DFT results

crystal; case; theory; remark; shift of the top interface's electron barrier from the stoichiometric interface's [eV]
a shorted capacitor of wurtzite Al0.67Sc0.33N (0001) between Mo(110) electrodes; 8 cation planes thick, ordered alloy with zigzag chains of the rarer cation, bcc Mo strained to fit the film, abrupt single-domain model, with 1/3 H added for each outermost cation at its top interface, polarized away from the top interface; PBEsol on r²SCAN+rVV10 geometries; not checked against measurements; 0.03
ferroelectric Pca2_1 ZrO2(001) film sandwiched between Mo(110) electrodes under short-circuit conditions; 8 cation planes, body-centred cubic Mo strained to fit the film, ideally sharp interfaces, monodomain, P taken relative to cubic fluorite, top interface with 1/2 N added and 1/2 O removed per outermost cation, P toward the top interface; TASK on r²SCAN+rVV10 geometries; not checked against measurements; -0.92
a shorted capacitor of polar (Pca21) Hf0.5Zr0.5O2 (001) between Mo(110) electrodes; 8 cation planes thick, ordered alloy, bcc Mo strained to fit the film, abrupt single-domain model, polarization counted from cubic fluorite, with Mg in place of all the outermost cations and 1 O removed for each outermost cation at its top interface, polarized away from the top interface; r²SCAN+rVV10; "not checked against measurements; the film became distorted at an interface"; 0.92
orthorhombic (Pca2_1) Hf0.5Zr0.5O2(001) ferroelectric capacitor with N-terminated TiN(111) electrodes at zero bias; ordered-alloy film of 8 cation layers, rocksalt TiN strained to the film lattice, monodomain with sharp interfaces, P relative to cubic fluorite, 1/2 H added per outermost cation at the top interface, P directed away from the top electrode; PBEsol on r²SCAN+rVV10 geometries; "not checked against measurements; an electrode reconstructed; an electrode reconstructed in the reference capacitor"; -0.64
ferroelectric Pca2_1 HfO2(001) film sandwiched between W(110) electrodes under short-circuit conditions; 8 cation planes thick, bcc W strained to fit the film, abrupt single-domain model, polarization counted from cubic fluorite, with 1/2 N added for each outermost cation at its top interface, polarized away from the top interface; r²SCAN+rVV10; not checked against measurements; 0.09
wurtzite AlN(0001) capacitor with Ru(0001) electrodes under short-circuit boundary conditions; 8 cation planes thick, hcp Ru strained to fit the film, abrupt single-domain model, with 1/3 H added for each outermost cation at its top interface, polarized toward the top interface; TASK on r²SCAN+rVV10 geometries; "not checked against measurements; sensitive to the k-mesh in the reference capacitor"; -0.08
a shorted capacitor of wurtzite Al0.67Sc0.33N (0001) between W(110) electrodes; 8 cation planes thick, ordered alloy with zigzag chains of the rarer cation, bcc W strained to fit the film, abrupt single-domain model, with 1 N added for each outermost cation at its top interface, polarized away from the top interface; r²SCAN+rVV10; "not checked against measurements; an electrode reconstructed"; 1.42
ferroelectric Pca2_1 Hf0.5Zr0.5O2(001) film sandwiched between W(110) electrodes under short-circuit conditions; thickness: 8 cation planes, alloy: ordered, electrodes: bcc W strained to the film, model: abrupt, single-domain, P reference: cubic fluorite, top interface: 100% Sc on the outermost cation sites and 1/2 O removed per site, P direction: top to bottom; TASK on r²SCAN+rVV10 geometries; not checked against measurements; 0.87
a shorted capacitor of polar (Pca21) HfO2 (001) between Ti-ended TiN(111) electrodes; 8 cation planes thick, rock-salt TiN strained to fit the film, abrupt single-domain model, polarization counted from cubic fluorite, with 1/2 O added for each outermost cation at its top interface, polarized away from the top interface; PBEsol on r²SCAN+rVV10 geometries; not checked against measurements; -0.14
ferroelectric Pca2_1 HfO2(111) film sandwiched between Ru(0001) electrodes under short-circuit conditions; 6 cation planes thick, hcp Ru strained to fit the film, abrupt single-domain model, polarization counted from cubic fluorite, with 1 O added for each outermost cation at its top interface, polarized away from the top interface; TASK on r²SCAN+rVV10 geometries; not checked against measurements; 1.04
ferroelectric Pca2_1 HfO2(001) film sandwiched between Mo(110) electrodes under short-circuit conditions; 8 cation planes thick, bcc Mo strained to fit the film, abrupt single-domain model, polarization counted from cubic fluorite, with 1/2 N added for each outermost cation at its top interface, polarized away from the top interface; TASK on r²SCAN+rVV10 geometries; not checked against measurements; 0.03
ferroelectric Pca2_1 ZrO2(001) film sandwiched between W(110) electrodes under short-circuit conditions; 8 cation planes thick, bcc W strained to fit the film, abrupt single-domain model, polarization counted from cubic fluorite, with 1/2 O added for each outermost cation at its top interface, polarized away from the top interface; LDA on r²SCAN+rVV10 geometries; not checked against measurements; -0.06
Pt(111)/Pca2_1-Hf0.5Zr0.5O2(111)/Pt(111) junction in short circuit; 6 cation planes thick, ordered alloy, fcc Pt strained to fit the film, abrupt single-domain model, polarization counted from cubic fluorite, with 1/2 O removed and 1/2 N added for each outermost cation at its top interface, polarized away from the top interface; RPBE on r²SCAN+rVV10 geometries; "not checked against measurements; an electrode reconstructed in the reference capacitor"; -0.31
short-circuited RuAl(110)/Hf0.5Zr0.5O2(001)/RuAl(110) capacitor with a ferroelectric Pca2_1 film; 8 cation planes thick, ordered, RuAl in the CsCl structure strained to the film, abrupt single-domain, cubic fluorite reference for P, 1/2 N excess per outermost cation at the top interface, P oriented toward the top interface; TASK on r²SCAN+rVV10 geometries; not checked against measurements; -0.33
a shorted capacitor of wurtzite Al0.67Sc0.33N (0001) between Ti-ended TiN(111) electrodes; 8 cation planes thick, ordered alloy with zigzag chains of the rarer cation, rock-salt TiN strained to fit the film, abrupt single-domain model, with 1/3 H added for each outermost cation at its top interface, polarized toward the top interface; RPBE on r²SCAN+rVV10 geometries; "not checked against measurements; the electrode is strained by up to 5.6%"; -0.28
Rh(111)/Pca2_1-Hf0.5Zr0.5O2(111)/Rh(111) junction in short circuit; 6 cation planes thick, ordered alloy, fcc Rh strained to fit the film, abrupt single-domain model, polarization counted from cubic fluorite, with 1/2 O added for each outermost cation at its top interface, polarized toward the top interface; LDA on r²SCAN+rVV10 geometries; not checked against measurements; 0.61
ferroelectric Pca2_1 Hf0.5Zr0.5O2(111) film sandwiched between Ru(0001) electrodes under short-circuit conditions; 6 cation planes thick, ordered alloy, hcp Ru strained to fit the film, abrupt single-domain model, polarization counted from cubic fluorite, with Ge in place of all the outermost cations at its top interface, polarized toward the top interface; LDA on r²SCAN+rVV10 geometries; "not checked against measurements; the film became distorted at an interface"; 0.28